Computed values

With r²SCAN, we obtain for Na2Al2Si3O10 (space group C2) a shear modulus of 23 GPa and a Young's modulus of 53 GPa.